We ran PBEsol + transition-state theory with r2SCAN vibrations on Mo5Si3 in I4/mcm (stoichiometric composition) (remark: the same calculation in r2SCAN missed its lab check on diffusion in compounds; a lower path may exist) and found that its Ea of the formula-unit net-transport diffusivity (not tracer) at 300 °C, ∥ c is 3.21 eV, its common logarithm of the c-axis net-transport diffusivity (not the tracer value) of whole formula units in cm²/s at 100 °C is -44.7, its common logarithm of the c-axis net-transport diffusivity (not the tracer value) of whole formula units in cm²/s at 300 °C is -29.5 and its common logarithm of the c-axis net-transport diffusivity (not the tracer value) of whole formula units in cm²/s at 400 °C is -25.3.
When NiSi in Pnma (Si-rich by 0.2 at.%) is calculated with PBEsol + transition-state theory with r2SCAN vibrations (remark: the same calculation in r2SCAN missed its lab check on diffusion in compounds; a lower path may exist), the Arrhenius activation energy of the b-axis mass-transport diffusion coefficient of complete formula units (not a tracer coefficient) at 300 °C is 2.07 eV, the base-10 logarithm of the formula-unit diffusion coefficient for net, non-tracer transport along [010], in cm²/s, at 100 °C is -32.6, the base-10 logarithm of the formula-unit diffusion coefficient for net, non-tracer transport along [010], in cm²/s, at 300 °C is -22.5 and the base-10 logarithm of the formula-unit diffusion coefficient for net, non-tracer transport along [010], in cm²/s, at 400 °C is -19.9.
We ran RPBE + transition-state theory with r2SCAN vibrations on RhSi in P213 (stoichiometric crystal) (remark: the same calculation in r2SCAN missed its lab check on diffusion in compounds; a lower path may exist) and found that its activation energy for net-transport (non-tracer) diffusion of whole formula units at 300 °C is 3.06 eV, its common logarithm of the net-transport formula-unit diffusivity (not a tracer diffusivity) in cm²/s at 100 °C is -41.0, its common logarithm of the net-transport formula-unit diffusivity (not a tracer diffusivity) in cm²/s at 300 °C is -26.6 and its common logarithm of the net-transport formula-unit diffusivity (not a tracer diffusivity) in cm²/s at 400 °C is -22.6.
When ZrSi2 in Cmcm (0.2 at.% excess Si) is calculated with r2SCAN + transition-state theory with r2SCAN vibrations (remark: this method missed its lab check on diffusion in compounds; a lower path may exist), the Ea of the formula-unit net-transport diffusivity (not tracer) at 300 °C, ∥ c is 4.15 eV, the common logarithm of the c-axis net-transport diffusivity (not the tracer value) of whole formula units in cm²/s at 100 °C is -56.1, the common logarithm of the c-axis net-transport diffusivity (not the tracer value) of whole formula units in cm²/s at 300 °C is -36.6, the common logarithm of the c-axis net-transport diffusivity (not the tracer value) of whole formula units in cm²/s at 400 °C is -31.2, the pre-exponential term of the formula-unit diffusion coefficient for net transport in the c direction (not a tracer diffusivity) is 0.8 cm²/s and the c-axis activation volume for net diffusive transport of whole formula units (not tracer diffusion) is 1.14 atomic volumes.
When Al5Mo in R-3c (stoichiometric crystal) is calculated with RPBE + transition-state theory with r2SCAN vibrations (remark: the same calculation in r2SCAN missed its lab check on diffusion in compounds; a lower path may exist), the in-plane (basal) diffusion activation energy Q at 300 °C for net transport of entire formula units (not tracer diffusion) is 4.49 eV, the base-10 logarithm of the in-plane (basal) formula-unit diffusion coefficient for net, non-tracer transport, in cm²/s, at 100 °C is -58.3, the base-10 logarithm of the in-plane (basal) formula-unit diffusion coefficient for net, non-tracer transport, in cm²/s, at 300 °C is -37.2 and the base-10 logarithm of the in-plane (basal) formula-unit diffusion coefficient for net, non-tracer transport, in cm²/s, at 400 °C is -31.3.
We ran PBEsol + transition-state theory with r2SCAN vibrations on Al4Ca in I4/mmm (stoichiometric composition) (remark: the same calculation in r2SCAN missed its lab check on diffusion in compounds; a lower path may exist) and found that its in-plane (basal) diffusion activation energy Q at 300 °C for net transport of entire formula units (not tracer diffusion) is 3.30 eV, its base-10 logarithm of the in-plane (basal) formula-unit diffusion coefficient for net, non-tracer transport, in cm²/s, at 100 °C is -42.8, its base-10 logarithm of the in-plane (basal) formula-unit diffusion coefficient for net, non-tracer transport, in cm²/s, at 300 °C is -28.2 and its base-10 logarithm of the in-plane (basal) formula-unit diffusion coefficient for net, non-tracer transport, in cm²/s, at 400 °C is -23.8.
When CoSi in P213 (0.2 at.% excess Co) is calculated with r2SCAN + transition-state theory with r2SCAN vibrations (remark: this method missed its lab check on diffusion in compounds; a lower path may exist), the activation energy for net-transport (non-tracer) diffusion of whole formula units at 300 °C is 1.75 eV, the common logarithm of the net-transport formula-unit diffusivity (not a tracer diffusivity) in cm²/s at 100 °C is -28.8, the common logarithm of the net-transport formula-unit diffusivity (not a tracer diffusivity) in cm²/s at 300 °C is -20.4, the common logarithm of the net-transport formula-unit diffusivity (not a tracer diffusivity) in cm²/s at 400 °C is -18.1, the frequency factor D0 for net diffusion of complete formula units, not tracer diffusion is 9e-06 cm²/s and the ΔV* for diffusion of whole formula units (net transport, not tracer) is 1.14 atomic volumes.
We ran r2SCAN + transition-state theory with r2SCAN vibrations on Al3Ni in Pnma (Al-rich by 0.2 at.%) (remark: this method missed its lab check on diffusion in compounds; leaves out a mechanism that could be faster; a lower path may exist) and found that its activation energy for net-transport (non-tracer) diffusion of whole formula units along the a axis at 300 °C is 2.70 eV, its log10 Da of whole formula units (Da in cm²/s, net transport along a, not tracer) at 100 °C is -37.9, its log10 Da of whole formula units (Da in cm²/s, net transport along a, not tracer) at 300 °C is -25.1, its log10 Da of whole formula units (Da in cm²/s, net transport along a, not tracer) at 400 °C is -21.6, its frequency factor D0 for net diffusion of complete formula units along [100], not tracer diffusion is 0.04 cm²/s and its ΔV* for diffusion of whole formula units ∥ a (net transport, not tracer) is 0.51 atomic volumes.
When TiSi2 in Cmcm (stoichiometric composition) is calculated with RPBE + transition-state theory with r2SCAN vibrations (remark: the same calculation in r2SCAN missed its lab check on diffusion in compounds; leaves out a mechanism that could be faster; a lower path may exist), the Arrhenius activation energy of the b-axis mass-transport diffusion coefficient of complete formula units (not a tracer coefficient) at 300 °C is 4.61 eV, the base-10 logarithm of the formula-unit diffusion coefficient for net, non-tracer transport along [010], in cm²/s, at 100 °C is -59.8, the base-10 logarithm of the formula-unit diffusion coefficient for net, non-tracer transport along [010], in cm²/s, at 300 °C is -38.0 and the base-10 logarithm of the formula-unit diffusion coefficient for net, non-tracer transport along [010], in cm²/s, at 400 °C is -32.0.
We ran r2SCAN + transition-state theory with r2SCAN vibrations on TiSi in Pnma (stoichiometric composition) (remark: this method missed its lab check on diffusion in compounds; leaves out a mechanism that could be faster; a lower path may exist) and found that its Ea of the formula-unit net-transport diffusivity (not tracer) at 300 °C, ∥ c is 5.85 eV, its common logarithm of the c-axis net-transport diffusivity (not the tracer value) of whole formula units in cm²/s at 100 °C is -77.5, its common logarithm of the c-axis net-transport diffusivity (not the tracer value) of whole formula units in cm²/s at 300 °C is -50.0, its common logarithm of the c-axis net-transport diffusivity (not the tracer value) of whole formula units in cm²/s at 400 °C is -42.4, its pre-exponential term of the formula-unit diffusion coefficient for net transport in the c direction (not a tracer diffusivity) is 30 cm²/s and its c-axis activation volume for net diffusive transport of whole formula units (not tracer diffusion) is 1.56 atomic volumes.
We ran RPBE + transition-state theory with r2SCAN vibrations on Al3V in I4/mmm (Al-rich by 0.2 at.%, D0_22 phase) (remark: the same calculation in r2SCAN missed its lab check on diffusion in compounds; a lower path may exist; uses lower magnetic states in which it wasn't relaxed) and found that its Ea of the formula-unit net-transport diffusivity (not tracer) at 300 °C, ∥ c is 4.42 eV, its common logarithm of the c-axis net-transport diffusivity (not the tracer value) of whole formula units in cm²/s at 100 °C is -58.7, its common logarithm of the c-axis net-transport diffusivity (not the tracer value) of whole formula units in cm²/s at 300 °C is -37.8 and its common logarithm of the c-axis net-transport diffusivity (not the tracer value) of whole formula units in cm²/s at 400 °C is -32.1.